First-principles data

According to transition-state theory on optB88-vdW//r2SCAN+rVV10, the reaction Mo(CO)6 → Mo(CO)5* + CO at a full inhibitor layer of benzotriazole (bound by benzotriazole + OH* → C6H4N3* + H2O; 2.1 per nm²), less one molecule per cell, on amorphous SiO2 surface with an OH density of 4.1 nm⁻² (10 Pa gas pressure, 1.45 nm² cell) (remark: not checked against measurements; one patch of a glass that a learned potential made; the reference layer relaxed to a lower form; the slab has a lower form; with estimated vibrations) has a log10 of the net rate per site in s⁻¹ at 150 °C, ignoring competing reactions of -6.7, a log10 of the net rate per site in s⁻¹ at 250 °C, ignoring competing reactions of -5.3 and a log10 of the net rate per site in s⁻¹ at 350 °C, ignoring competing reactions of -4.4.